[DFT-HSE06] interstitial O in amorphous InGaZnO4 (cooled at 3 K/ps), at a site where it rests at charge 0 as a peroxide ion, with O bonded to Ga at 2.04 Å, Zn at 2.13 Å, In at 2.27 Å, and O bonded to In at 2.16 Å, In at 2.20 Å (remark: a learned potential made the glass; not checked against measurements, and a related check on crystals missed; a single hole may be bound too weakly; one site in one model): (-/2-) thermodynamic transition level below the conduction band edge = 1.33 eV, (-/2-) thermodynamic transition level above the valence band edge = 1.15 eV